Simulation summary

With GGA-PBEsol, we obtain for Al5As2In2P5 in R3m, #160 a hole eff. mass (directional harmonic avg.) of 0.318 m₀.